optB88-vdW//rev-vdW-DF2 run on decomposition of surface-bound N2O to surface-bound NO and N on Mo(110) with 10.7 coadsorbed O atoms per nm², in-plane cell area 1.12 nm² (remark: the same calculation in rev-vdW-DF2 missed its lab check on clean surfaces' barriers; the layer rearranges into a higher form than its reference, and a lower one may exist; an adsorbed state may be short-lived; it may split as it lands; the layer has a lower arrangement that the search missed; the barrier may be far too high, as the path may not begin at the reactant's lowest pose; the barrier may be far too high, as the top wasn't joined to the reactant; no saddle, as the path falls straight to the products) finished: barrier along the proposed path, relative to the adsorbed reactant = 0.62 eV
optB88-vdW//rev-vdW-DF2 run on the reaction MoF5* → MoF4* + F* on Si-terminated tetragonal MoSi2(112) precovered with 3.2 N(CH3)2 per nm², 1.24 nm² cell (remark: the same calculation in rev-vdW-DF2 missed its lab check on clean surfaces' barriers; an adsorbed state may be short-lived; it may split as it lands; no saddle, as the path falls straight to the products; further bonds break past the saddle) finished: barrier along the proposed path, relative to the adsorbed reactant = 0.19 eV
optB88-vdW//rev-vdW-DF2 run on reaction Ru(Me-amd)2(CO)2* → Ru(Me-amd)(CO)2* + Me-amd* on Al-terminated RuAl(100) precovered with 22.3 Ru per nm², 1.61 nm² cell, Me-amd: N,N'-dimethylacetamidinate (remark: the same calculation in rev-vdW-DF2 missed its lab check on clean surfaces' barriers; an adsorbed state may be short-lived; the surface itself rearranges; the layer rearranges into a higher form than its reference, and a lower one may exist; the search may have missed a lower arrangement of the layer; no saddle, as the path falls straight to the products; the top lies below the separated reactants or products) finished: barrier along the proposed path, relative to the adsorbed reactant = -0.05 eV